| crystal | space group | system | functional | remark | result |
|---|---|---|---|---|---|
| Pb2ZrTiO6 | R3m | Al on Pb's site, on the 3a site with 9 O neighbours at a mean 2.77 Å | r²SCAN with HSE06 band edges + a polaron self-interaction correction | the host's gap is unsure; this method missed its lab check | (1+/0) charge transition level above the VBM 3.17 eV; (1+/0) charge transition level below the CBM 0.70 eV |
| ferroelectric orthorhombic hafnium oxide | - | carbon–vacancy complex (C_O–V_O), net charge -1, electron spin 1/2, host O sites with 3 bonds to Hf averaging 2.10 Å and 4 averaging 2.18 Å, symmetry close to C1 | HSE06 hybrid DFT | this charge is never the stable one; the electron may be partly the host's own | total carbon spin population 0.07 electrons; total hafnium spin population 0.63 electrons; total oxygen spin population 0.30 electrons |
| a single Ag adatom at a B step (with a triangular microfacet) of Cu(111) | - | - | RPBE | - | energy change on moving from the terrace to the foot of the step -0.362 eV |
| bulk GaAs (F-43m) in which 3.12% of the gallium sites are occupied by magnesium (impurity density 6.9×10²⁰ cm⁻³) | - | periodically repeated neutral dopants, lattice constants fixed at the undoped r2SCAN values, no SOC | TASK on r²SCAN geometries | the same calculation in HSE06 missed its lab check | rigid-band blue shift of the absorption edge of the undoped host at the same hole density 0.421 eV; optical effective mass of the undoped host at the same hole concentration in the rigid-band approximation 0.400 mₑ; bare plasma frequency ωp of the pristine host under rigid-band p-type doping to the same carrier density 1.54 eV |